At the r2SCAN level, BaPtSn (space group P63/mmc) shows a density ρ of 8.25 g cm⁻³, a formation energy ΔEcp relative to the most competing phases of 127 meV per atom, an atomisation energy per atom of 4.50 eV/atom and a density of states at the Fermi level of 0.89 per eV per atom.